Na3YbF7 (Cm)
functional: r²SCAN
atomic volume: 13.8 Å^3/atom